DFT results

HSE06 gives ZrTiVSi6 [Cm] a calculated E_gap of 0.00 eV.

PBEsol gives Nb2Fe [P-3m1] a N(E) within ~0.2 eV of E_F of 0.742 states/eV per atom, a Hill shear modulus of 75.68 GPa, a VRH Young's modulus of 203.2 GPa, an elastic stiffness coefficient c11 of 311.8 GPa, an elastic stiffness coefficient c12 of 155.7 GPa and an elastic stiffness coefficient c13 of 176.4 GPa.

PBEsol predicts that Cu2Ga2Se3Te [C2] has a mean atomic volume of 22.7 A^3/atom.

PBEsol gives RhNi [P4/mmm] a resistivity ρ at 300 K of 6.9 micro-ohm cm. Experiment gives Ni0.5Rh0.5 (alloy, Fm-3m) a resistivity of 40.9 μΩ cm.